Calculations on Ca2Ag5Zn5 in Pmmm with HISS yield a D(E) averaged from about 0.4 eV below to about 0.4 eV above E$_F$ of 0.359 states/eV per atom.
With r2SCAN+SOC, we obtain for intermetallic Sc$_2$AuAl$_3$ in P6$_3$/mmc, hexagonal a D(E) averaged from about 0.4 eV below to about 0.4 eV above E$_F$ of 0.717 states/eV per atom.